r2SCAN+rVV10 gives a-Ge0.05Te0.45Se0.5 (remark: a learned potential made the glass) a phonon heat capacity Cv(500 K) in the harmonic approximation of 0.245 J g⁻¹ K⁻¹ and a phonon heat capacity Cv(600 K) in the harmonic approximation of 0.246 J g⁻¹ K⁻¹.
r2SCAN+rVV10 gives a-Hf0.82Sc0.13Mg0.05O1.89 (remark: a learned potential made the glass) a phonon heat capacity Cv(500 K) in the harmonic approximation of 0.350 J g⁻¹ K⁻¹ and a phonon heat capacity Cv(600 K) in the harmonic approximation of 0.362 J g⁻¹ K⁻¹.